Calculated properties

ordered As$_{2}$S$_{1.5}$Se$_{1.5}$ (space group Cm), -2.25% biaxial strain parallel to (100), zero out-of-plane strain; LDA; theoretical minimum vertical band gap 0.653 eV